{"formula": "p(2×2)-reconstructed clean Si(100) with buckled dimers", "case": "recoil ejection of Si from the surface, kick 25° from the outward normal at a random open azimuth to the Si atom, which has 3 Si-Si bonds to the surface and is outermost, 1.18 nm² cell at 0 K, one trajectory after a recoil of 9.555 eV", "xc": "r2SCAN molecular dynamics", "change in potential energy ΔU at t = 7.89 fs [eV]": 0.90, "change in potential energy ΔU at t = 15.16 fs [eV]": 2.34, "change in potential energy ΔU at t = 23.26 fs [eV]": 3.71, "change in potential energy ΔU at t = 34 fs [eV]": 4.82, "change in potential energy ΔU at t = 46.1 fs [eV]": 5.39, "change in potential energy ΔU at t = 61.23 fs [eV]": 5.76}
{"formula": "bare monoclinic HfO2(-111)", "case": "one impact of a neutral 25 eV H atom, incident along the normal, on a line that passes 0.80 Å from O 1.2 Å below the top and 1.59 Å from Hf 1.2 Å below the top, slab at 0 K, depths below the host's highest atom, negative above it", "xc": "r2SCAN molecular dynamics", "remark": "one trajectory, not a mean", "change in potential energy ΔU at t = 5.7 fs [eV]": 2.36, "change in potential energy ΔU at t = 6.7 fs [eV]": 0.87, "change in potential energy ΔU at t = 13.3 fs [eV]": 1.16, "change in potential energy ΔU at t = 16 fs [eV]": 8.74, "change in potential energy ΔU at t = 19.3 fs [eV]": 0.84, "change in potential energy ΔU at t = 25 fs [eV]": 2.31}
{"formula": "bare Pt(111)", "case": "one impact of a neutral 6.8 eV Xe atom, incident at 45° from the normal, on a line that passes 1.09 Å from Pt at the top and 1.00 Å from Pt at the top, slab at 0 K, depths below the host's highest atom, negative above it", "xc": "r2SCAN molecular dynamics", "remark": "one trajectory, not a mean", "change in potential energy ΔU at t = 1.3 fs [eV]": -0.06, "change in potential energy ΔU at t = 24 fs [eV]": -0.10, "change in potential energy ΔU at t = 44.4 fs [eV]": -0.11, "change in potential energy ΔU at t = 64.9 fs [eV]": 0.01, "change in potential energy ΔU at t = 85.7 fs [eV]": 0.44, "change in potential energy ΔU at t = 107.9 fs [eV]": 2.10}
{"formula": "adsorbate-free W(100)", "case": "one impact of a neutral 15 eV He atom, projectile launched perpendicular to the surface, aimed to miss top-layer tungsten by 0.55 Å and tungsten 1.5 Å deep by 1.49 Å, 0 K substrate, depths taken from the highest host atom, negative above it", "xc": "r2SCAN molecular dynamics", "remark": "one trajectory, not a mean", "change in potential energy ΔU at t = 74.6 fs [eV]": 0.64}